DFT results

Calculations on CrRbCs2F6 (space group Fm-3m) with DFT-PBEsol yield an incompressibility of 37 GPa.
With DFT-PBEsol, we obtain for Cu3Y3Cd2Mg (space group Amm2) an incompressibility of 76 GPa.
With PET-OMAD-S (machine-learned potential), we obtain for Au2Ag3Cu2 (space group Cmmm) an incompressibility of 135 GPa.
With DFT-PBEsol, we obtain for Ca10N4Se3S (space group P1) an incompressibility of 60 GPa.
Calculations on BiIn3Te4 (space group I4/mmm) with DFT-PBEsol yield an incompressibility of 45 GPa.
With DFT-PBEsol, we obtain for Co2FeCr3Y2C2 (space group Fmmm) (remark: not the ground state) an incompressibility of 173 GPa.
With DFT-PBEsol, we obtain for Ga8Cu3Pd2 (space group Cmmm) an incompressibility of 101 GPa.
With EAM (force field), we obtain for Ti2Co5Cu (space group I4/mmm) an incompressibility of 145 GPa.
With EAM (force field), we obtain for Al2Cu5 (space group R-3m) an incompressibility of 151 GPa.
Calculations on FeV3Hf2 (space group P63/mmc) with PET-OMat-S (machine-learned potential) yield an incompressibility of 150 GPa.
Calculations on Ga6Sc4Y2La3 (space group F222) with PET-MAD-S 1.6 (machine-learned potential) yield an incompressibility of 59 GPa.
Calculations on rock-salt BaO (space group Fm-3m) with SevenNet-0 (machine-learned potential) yield an incompressibility of 69 GPa. As measured, BaO (Fm-3m) has a bulk modulus of 69 GPa (NaCl type).